| crystal | space group | system | theory | remark | result |
|---|---|---|---|---|---|
| CH2CH2CH2CHCH ring adsorbed on Al/Ir-terminated IrAl(110) | - | - | detailed balance with unit sticking on rev-vdW-DF2 | this method missed its lab check on binding energies | log10 of the rate constant for desorption in s⁻¹ at 200 °C 3.6; log10 of the rate constant for desorption in s⁻¹ at 300 °C 6.0; log10 of the rate constant for desorption in s⁻¹ at 400 °C 7.8 |
| α-Al2O3 | R-3c | interstitial Ru, net spin 2 μB at charge 0 and 1 μB at charge -1 | HISS | the spin is unsure; a lower electronic state was found; one charge is never the lowest (negative U); such values missed their lab check | ΔE_rel at q = 0, initial geometry q = -1 2.60 eV |
| amorphous MoO3 with 4.1 OH per nm² (a model of molybdenum's native oxide) | - | reaction O-H* + HfCl4 → O-HfCl3* + HCl at a full inhibitor layer of aniline (bound by aniline + OH* → C6H6N* + H2O; 2.7 per nm²), less one molecule per cell,, 1.46 nm² cell | HSE06-D3(BJ)//r²SCAN+rVV10 | not checked against measurements; from a constrained structure, not a true saddle; one patch of a glass that a learned potential made | ΔETS (vs. separated reactants) -0.67 eV; surface reaction barrier starting from the adsorbed state 0.51 eV; ΔETS = ETS(with inhibitor) − ETS(without inhibitor), best site on each surface -0.16 eV |
| H atom transfer from adsorbed HCN to the Si-terminated Mo3Si(110) surface, leaving CN* | - | - | harmonic transition-state theory on rev-vdW-DF2 | this method missed its lab check on barriers | log10 of the forward rate coefficient in s⁻¹ at 200 °C 4.2; log10 of the forward rate coefficient in s⁻¹ at 300 °C 5.9; log10 of the forward rate coefficient in s⁻¹ at 400 °C 7.1; log10 kb (s⁻¹ per site, unit coverages) at 300 °C 11.1; log10 of the reactive sticking coefficient at 300 °C 0.0 |
| amorphous In-Ga-O with In:Ga = 1:1 | - | O atom (bonded to 2 In and 1 Ga at 1.88 to 2.19 Å), quenched, defect-free, sample ID 2 | LAK on r²SCAN geometries | such values missed their lab check; a learned potential made the glass | ¹⁷O NMR quadrupolar coupling parameter C_Q 5.20 MHz |
| bilayer-stepped 4H-SiC(0001), otherwise H-saturated | - | reaction B(CH3)3(g) → B(CH3)2* + CH3* (dissociative adsorption; B(CH3)2 goes to the C atom and CH3 to the Si atom) at an atom of a step's edge and a top atom bonded to it (bare C and bare Si), 2.62 nm² simulation cell | rev-vdW-DF2//r²SCAN+rVV10 | not checked against measurements | adsorption energy before reaction (negative if bound) -0.45 eV; reaction energy from separated reactants to product -2.33 eV |
| a-InGaZnO4 (low density, 4.75 g/cc) | - | In atom (with a share of the trapped electrons; neighbours O at 2.10, 2.14 and 2.21 Å; nearest metal Zn at 2.63 Å; 4.96 Å from the defect) at interstitial H (charge -1; as a hydroxyl; nearest metals Zn at 2.4 Å, In at 2.7 Å, Ga at 3.0 Å, Zn at 3.4 Å and Zn at 4.0 Å) | r²SCAN ΔSCF | not checked against measurements; a learned potential made the glass; metals trap two of the electrons, and in HSE06 such forms are almost never as stable as charge +1; includes a lasting rearrangement of the glass; without the cell's charged background, about 0.2 eV higher per unit of positive charge | In 3d BE shift vs. mean In BE of the defect-free film -0.56 eV |
| amorphous SiO2 with 4.1 Si-CH3 per nm² | - | reaction RuO4 → RuO4* (with its Ru=O added across a bond of the surface's Si, which opens), 1.45 nm² cell, gas at 10 Pa | transition-state theory on optB88-vdW//r²SCAN+rVV10 | r2SCAN+rVV10 missed its lab check on sticking probabilities; a lower, reacted state exists; may include the release of crowding strain; one patch of a glass that a learned potential made; the slab may have a lower form; with estimated vibrations | log10 of the rate constant from the adsorbed state in s⁻¹ at 250 °C -6.1 |
| otherwise clean (2×1)-Si(001) with a lone Ga atom right below the active site | - | reaction H* + H* → H2(g) (recombinative desorption) at neighbouring atoms of two dimers in one row (Si-H and Si-H), 2.36 nm² simulation cell | r²SCAN+rVV10 | not checked against measurements; a bare dimer is flat rather than buckled in some state | E_rxn, adsorbed final state, no desorption 2.07 eV |
| ZnO | - | Sb(Zn) center | DD-RSH-CAM | a charge may not be stable | free-to-bound emission linewidth at 300 K (hole capture in charge state +2) 0.68 eV |
| [CrO3(OH)]⁻ = [CrO4]²⁻ + H⁺ (aqueous) | - | - | LC-ωPBE-D3(BJ)/SMD//B3LYP-D4 with no outer waters and a literature proton hydration energy | the same calculation in ωB97M-V/SMD missed its lab check; the method's mean absolute error on like measurements is 4.1 log units | −log Ka at 25 °C 12.9 |
| reaction Mo(CH2CHCH2)Cp(CO)* → MoCp(CO)* + CH2CHCH2* on Mo(110) | - | - | r²SCAN+rVV10//rev-vdW-DF2 | the same calculation in rev-vdW-DF2 missed its lab check | reaction barrier measured from the adsorbed reactant 0.32 eV |